First-principles data

We ran DFT (LDA) on Co2B (101) in #140 (4.8 Å thick film) and found that its E_vac − EF is 4.89 eV.
When Co (311) in #225 (10.4 Å thick film) is calculated with DFT-PBEsol, the E_vac − EF is 4.58 eV. Measurements on Co (fcc, Fm-3m) find a work function of 5 eV.
When alpha-Al (110) (7.1 Å thick film) is calculated with PBE+D3(BJ), the E_vac − EF is 3.94 eV. As measured, it has a work function of 4.28 eV (fcc, (110) face).
We ran DFT-PBEsol on PdSb2 (001) in #205 (9.8 Å thick film) and found that its E_vac − EF is 4.42 eV.
We ran DFT-PBEsol on the (110) surface of B2 ScAg in Pm-3m (9.6 Å film) and found that its E_vac − EF is 3.66 eV.
We ran DFT-r2SCAN on a (001)-oriented film of VNi2 (around 8 angstroms thick, outermost nickel swapped out for platinum) and found that its E_vac − EF is 5.15 eV.
When CdMn3Te4 (10-10) in #164 (11.0 Å thick film) is calculated with DFT-r2SCAN (remark: not the ground state), the E_vac − EF is 4.94 eV.
When PtCuSn2 (11-20) in #164 (6.2 Å thick film) is calculated with DFT-PBEsol, the E_vac − EF is 4.36 eV.
When the (010) surface of TiPtSi in Pnma (3.8 Å film) is calculated with DFT-r2SCAN, the E_vac − EF is 4.47 eV.
When a (100) film of TaWGe2Si2 (about 8 Å thick (on the ordered crystal's own axes), with Zr for the outermost Ge) is calculated with RPBE, the E_vac − EF is 2.98 eV.
When CoNi2Si6 (10-10) in #164 (13.1 Å thick film) is calculated with vdW-DF, the E_vac − EF is 4.69 eV.
We ran DFT-PBEsol on a (110)-oriented film of MgO (around 12 angstroms thick, outermost magnesium swapped out for cobalt) and found that its E_vac − EF is 4.81 eV.
We ran DFT-PBE on TiVSi4 (110) in #22 (8.1 Å thick film) and found that its E_vac − EF is 4.13 eV.
We ran vdW-DF2 on a 2D form of TiSSe in #186 (thickness of 2 layers) and found that its E_vac − EF is 5.62 eV.
When the (100) surface of MnP-type NiSi in Pnma (7.6 Å film) is calculated with DFT (LDA), the E_vac − EF is 4.91 eV. Measurements on NiSi (Pnma) find a work function of 4.7 eV.
We ran DFT-r2SCAN on ordered Ta0.25Nb0.75N (100) in #44 (7.4 Å thick film) and found that its E_vac − EF is 3.99 eV.
When Au2CuSn (110) in #99 (10.1 Å thick film) is calculated with DFT-PBEsol, the E_vac − EF is 4.75 eV.
When the (100) surface of TiSi in Cmmm (7.2 Å film) is calculated with DFT (LDA), the E_vac − EF is 4.16 eV.
We ran DFT-PBEsol on Ir2Pd3 (001) in #71 (13.6 Å thick film) and found that its E_vac − EF is 4.99 eV.
We ran optB86b-vdW on ordered PdGe0.5Si0.5 (010) in #26 (6.3 Å thick film) and found that its E_vac − EF is 4.52 eV.
We ran revPBE on the (110) surface of Fe2CoNi in P4/mmm (6.2 Å film) and found that its E_vac − EF is 4.46 eV.
When a (111)-oriented film of LaIn3 (around 8 angstroms thick, outermost indium swapped out for lead) is calculated with DFT-PBE, the E_vac − EF is 3.61 eV.
We ran rSCAN on a 2D form of 1T-TiSe2 (1-layer) (remark: doubtful) and found that its E_vac − EF is 5.46 eV.
We ran DFT-PBE on NbMo2 (0001) in #164 (11.2 Å thick film) and found that its E_vac − EF is 3.91 eV.
We ran PBE+rVV10L on the (010) surface of PtNiGe2 in P21/m (3.6 Å film) and found that its E_vac − EF is 4.91 eV.
When the (100) surface of Co2Pd in Immm (3.9 Å film) is calculated with vdW-DF, the E_vac − EF is 4.18 eV.
When a (100) film of Li2AgCd (about 11 Å thick ({110} on the underlying cubic axes), with Cu for the outermost Ag) is calculated with DFT-PBEsol, the E_vac − EF is 3.66 eV.
We ran DFT (LDA) on ScGa3C3 (11-20) in #187 (3.4 Å thick film) and found that its E_vac − EF is 4.01 eV.
We ran DFT-r2SCAN on a (101)-oriented film of Th2Al (slab thickness of about 9 Å) and found that its E_vac − EF is 3.18 eV.
We ran WC on MoAlB MAB phase (001) in #63 (6.2 Å thick film) and found that its E_vac − EF is 4.46 eV.
We ran DFT-PBE on a 2D form of ordered CoI1.5Cl0.5 (remark: doubtful) and found that its E_vac − EF is 5.46 eV.
We ran DFT-PBEsol on Cr3S4-type Co3Se4 (001) (15.8 Å thick film) and found that its E_vac − EF is 5.07 eV.